optB88-vdW predicts that VTi5 (P-62m) (remark: doubtful: it includes the strain energy of another functional's geometry) has a formation energy of 0.07 eV per atom.